Computed values

BeGa2GeN4 (I-42m), (102) surface
functional: r²SCAN
ionization potential (IP): 5.50 eV

NaH2AsO4·H2O (P2_1/m, no. 11)
functional: r²SCAN+rVV10
B0: 37 GPa

Ti3V2Si3 (P6_3/mcm, no. 193)
functional: r²SCAN
shear modulus: 109 GPa
Young's modulus of elasticity: 267 GPa

RbK2CrO4 (Fmm2, no. 42)
functional: r²SCAN+U
shear modulus: 14 GPa
Young's modulus of elasticity: 37 GPa

NiPdSi2 (P2_1/m, no. 11), C at an interstitial site (C_{i})
functional: GGA-PBEsol
Eb of one added C atom: -2.23 eV
V(host + one C atom) − V(host): 7.6 Å³
total magnetic moment of the cell with one extra C atom relative to the pristine cell: 0.00 μB

Rb8Na15AgSb8Se32 (I-4, no. 82)
functional: HSE
formation enthalpy: -0.86 eV/atom

NbGe (P2_13, no. 198)
functional: r²SCAN
shear modulus: 83 GPa
Young's modulus of elasticity: 215 GPa

LuPdGa(210) surface (Pnma, no. 62)
functional: the study of a molecule's splitting in DFT (r²SCAN, on a path from the gas that only a learned potential relaxed)
remark: on (210)
r2SCAN H2S(g) dissociative chemisorption barrier: 0.00 eV

ScPd2Sn2 (Pmmn), (113) surface
functional: r²SCAN
vacuum work function: 4.22 eV

Y2Pd4Zn3 (Cmce, no. 64)
functional: r²SCAN
V/N: 17.5 Å^3/atom

KBaAg2Po4(001) surface (I4mm, no. 107)
functional: r²SCAN
specific surface energy: 0.24 J/m²

Ir5ZnGa4 (P4/mmm)
functional: r²SCAN
formation enthalpy: -0.44 eV/atom